## NOSe2 (P-1), at 1 gigapascals
r2SCAN+rVV10 results
calculated E_g^dir: 1.344 eV

## AgGeP (R3m)
BEEF-vdW results
calculated E_g^dir: 1.412 eV

## CuPt-ordered InAlP2 (R3m), at 6 GPa
BEEF-vdW results
calculated E_g^dir: 1.959 eV
lab value: Al0.5In0.5P (alloy, F-43m): smallest direct gap = 2.61 eV (film, 6e+17 carriers per cm³, p-type cladding layer in laser structure, photoreflectance)

## NNb (I41md), biaxially strained by +2.4% in the (001) plane
DFT (r2SCAN) results
calculated E_g^dir: 0.656 eV